HSE06 predicts that Tl2CaS2 in R-3m has a calculated E_g^dir of 2.22 eV and a calculated band gap including spin-orbit coupling of 1.60 eV. HSE06+D3 gives titanium dichloride in P31m, no. 157 (nonmagnetic calculation) a calculated E_g^dir of 1.70 eV and a volumetric mass density of 3.40 g/cm3. Measurements on TiCl2 (C6, P-3m1) find a density of 3.13 g/cm³.